orthorhombic VFeCoNi (Pmmm) | DFT (PBEsol) (remark: doubtful) | density: 8.668 g/cm³ | mean distance to the nearest neighbour: 2.468 Å | lattice constant a: 3.461 Å | lattice constant b: 3.519 Å | lattice constant c: 3.530 Å | mean distance from the Fe site to its 12 nearest neighbours: 2.477 Å
tetragonal MnFe$_{3}$Ni$_{12}$ (P4/mmm) | MEAM (force field) | bulk modulus: 183 GPa
monoclinic SiMnSe$_{4}$ (C2/m), (100) in-plane biaxial strain of -1% | HSE06 hybrid DFT | net magnetic moment: 0.50 μB per atom
monoclinic TaPCl (Cm), (001) in-plane biaxial strain of -2% | vdW-DF-C09 | density of states within about 0.2 eV of the Fermi level: 0.406 states/eV per atom | energy relative to the unstrained cell: 6.385 meV/atom | mean in-plane stress, positive in tension: -2.489 GPa
SrCa4MgO6 (C2/m) | HSE06 hybrid DFT | formation energy: -2.88 eV per atom
tetragonal Zr$_{3}$Pd$_{5}$ (P4/mmm), under uniaxial strain of +2.25% in the [110] direction | PET-OMat-S (machine-learned potential) | energy relative to the unstrained cell: 5.329 meV/atom | uniaxial stress, positive in tension: 4.239 GPa
rhombohedral SrMg$_{2}$As$_{2}$O$_{8}$ (R-3) | r2SCAN meta-GGA | calculated band gap: 4.26 eV
trigonal Ta$_{2}$CrGe$_{3}$C$_{6}$ (P3m1) | MACE-MPA-0 (machine-learned potential) | bulk modulus: 160 GPa